Ca$_2$Fe$_2$Pb$_2$C (space group C2/m); DFT-LDA (remark: doubtful: it includes the strain energy of another functional's geometry); heat of formation -0.16 eV atom⁻¹
CsBiS2 (space group R3m); r2SCAN meta-GGA; directionally averaged hole effective mass (harmonic mean) 1.635 m_e; modulus of rigidity (Hill average) 21.20 GPa; Hill-averaged Young's modulus 54.07 GPa; elastic stiffness c11 66.71 GPa; elastic stiffness c12 25.65 GPa
Tl$_4$MnSnF$_{12}$ (space group R$\bar{3}$m), +1% biaxial strain in the (0001) plane, other dimensions held; r2SCAN meta-GGA (remark: doubtful); electron effective mass m* 4.70 m_e
Sn$_3$CuNi$_2$ (space group R$\bar{3}$c); r2SCAN meta-GGA; incompressibility 115 GPa
Sn3Ge12Si (space group P3m1); HSE06 hybrid DFT (remark: doubtful: it includes the strain energy of another functional's geometry); heat of formation 0.06 eV atom⁻¹
NbRu$_3$ (space group I4/mmm), on the lattice of NbAl3; r2SCAN meta-GGA; reflectance (589 nm) 71.52 %; optical constant n at 589 nm 3.358; k (589 nm) 5.307; optical constant n at 193 nm 0.769; k (193 nm) 2.564
Ti$_2$InAl (space group P4/mmm), -0.8% biaxial strain in the (100) plane; r2SCAN+SOC; V/N 17.3 Å³/atom
Ti$_3$Al$_7$ (space group C2/m), -3.6% biaxial strain in the (001) plane; EAM (force field); V/N 16.0 Å³/atom
Sc4AuAg2Cd (space group R-3m); r2SCAN+SOC; N(E) within ~0.2 eV of E$_F$ 0.738 states/eV per atom
Cs2AlGaC4O12 (space group P-1), -2% uniaxial strain along [100]; r2SCAN meta-GGA; V/N 13.3 Å³/atom
chalcostibite CuSbS$_2$ (space group Pnma), -2.4% uniaxial strain along [010]; r2SCAN meta-GGA; strain energy 3.303 meV per atom; applied uniaxial stress (σ > 0 for tension) -2.076 GPa
Ru$_3$NiGe$_4$ (space group Pm); r2SCAN meta-GGA; N(E) within ~0.2 eV of E$_F$ 0.465 states/eV per atom
Mo$_2$Cr$_3$C$_2$ (space group C2/m), +2.4% uniaxial strain along [100]; HSE06 hybrid DFT; V/N 10.3 Å³/atom
wurtzite MgTe (space group P63mc), +3.6% shear strain between [1-100] and [11-20]; DFT (PBEsol); directionally averaged hole effective mass (harmonic mean) 0.527 m_e; strain energy 1.465 meV per atom; shear stress τ 0.390 GPa
Y$_6$WO$_{12}$ (space group R$\bar{3}$); DFT (PBEsol); absorption edge at α = 10 μm⁻¹ 3.616 eV; reflectance (589 nm) 15.98 %; optical constant n at 589 nm 2.332; k (589 nm) 0.000; optical constant n at 193 nm 2.514; k (193 nm) 0.805
WAs (space group Pnma); HSE06 hybrid DFT; Debye temperature (elastic) 354.6 K
TiNiCo2 (space group P4/mmm), at 5 GPa; DFT (PBEsol); orbital magnetic moment of the most magnetic element 0.044 μ_B
N (space group C222$_1$), at 0.5 GPa; HSE06+BSE; electron–hole binding energy of the lowest direct excitonic state 6.057 eV; E$_X$ (lowest bright state) 7.683 eV; absorption edge at α = 10 μm⁻¹ 7.613 eV; reflectance (589 nm) 3.115 %; optical constant n at 589 nm 1.429 [experiment: N2 (solid) at ambient pressure: refractive index 1.22 (4 K)]
Au3Ni5 (space group I-4m2), spins ferromagnetic; BLYP; calculated band gap 0.00 eV
AuAg$_4$ (space group I4/mmm); DFT-LDA; N(E) within ~0.2 eV of E$_F$ 0.244 states/eV per atom
PbZnTe2 (space group P3m1); PET-OMat-S (machine-learned potential); heat of formation -0.33 eV atom⁻¹
HfNb$_2$Pd$_{15}$Si$_3$ (space group Cmmm), +1.6% uniaxial strain along [010]; DFT (PBEsol); N(E) within ~0.4 eV of E$_F$ 0.628 states/eV per atom; strain energy 2.187 meV per atom; applied uniaxial stress (σ > 0 for tension) 2.914 GPa
ScZr$_4$TiGe$_4$ (space group P4/m); PET-OMat-S (machine-learned potential); elastic stiffness c44 92.01 GPa; Hill-averaged Poisson ratio 0.256; polycrystalline longitudinal sound velocity 5.614 km/s; polycrystalline transverse sound velocity 3.215 km/s; Debye temperature (elastic) 397.5 K
BaSmFe$_2$O$_5$ (space group P4/mmm); r2SCAN meta-GGA; highest spin moment of any atom 5.014 μ_B
Na$_2$CdSnCl$_6$ (space group R3); WC; V/N 25.7 Å³/atom
Na$_2$ScBiSe$_2$S$_2$ (space group P2/m), +0.5% biaxial strain in the (001) plane; DFT (PBEsol); V/N 23.2 Å³/atom
Pd$_7$Al$_3$ (space group C2/m); MEAM (force field); modulus of rigidity (Hill average) 55.49 GPa; Hill-averaged Young's modulus 150.2 GPa; Hill-averaged Poisson ratio 0.353; polycrystalline longitudinal sound velocity 4.962 km/s; polycrystalline transverse sound velocity 2.362 km/s; Debye temperature (elastic) 329.9 K
BaNi3Si (space group P4/nmm), on the lattice of BaAu3Si; HSE06 hybrid DFT; net magnetic moment μ 0.40 μB per atom
MgHf$_5$ (space group P$\bar{6}$2m); LDA (VWN); N(E) within ~0.2 eV of E$_F$ 0.922 states/eV per atom
C$_2$H$_6$Br$_5$SeTa (space group Cmc2$_1$); rVV10 (remark: without LO-TO splitting); highest optical phonon frequency at Γ 3092 cm-1
WAs$_2$ (space group C2/m), +1.2% biaxial strain in the (100) plane; DFT (PBEsol); reflectance (589 nm) 48.00 %; optical constant n at 589 nm 4.340; k (589 nm) 2.207; optical constant n at 193 nm 1.789; k (193 nm) 3.058
In$_5$SbS$_4$Te$_5$ (space group P3m1); r2SCAN+D3(BJ); V/N 27.3 Å³/atom